the reaction MoF5* + BH2* → MoF4* + BH2F* on Mo(110) precovered with 23.2 B per nm², 1.12 nm² cell; RPBE//rev-vdW-DF2 (remark: an adsorbed state may be short-lived; a ligand has nearly left the adsorbed molecule; a bond is so stretched that an adsorbate may be little more than its pieces; the barrier may be too low, as DFT didn't follow the whole path; only an estimate, as no saddle converged; further bonds break past the saddle); reverse activation barrier from the separately adsorbed products 2.27 eV
amorphous SiO2 with 1.4 × 10¹⁴ free OH groups/cm², etch step (*O)3SiF + HF(g) + H2O(g) → (*O)2SiF2 + *OH + H2O(g) (HF breaking the Si-O back bond, with H2O as the proton's relay), attack on the 1.66 Å bond of the Si with pre-reaction bonds to F (1.58 Å) and O (1.62, 1.64, 1.66 Å), in a cell of 1.45 nm²; HSE06-D3(BJ)//r²SCAN+rVV10 (remark: not checked against measurements; a lower adsorbed state, with the proton already passed, may exist; one patch of a glass that a learned potential made; one site of one small amorphous model; the surface is metastable, as it has a lower form); co-adsorption energy of both molecules before reaction (negative if bound) -1.04 eV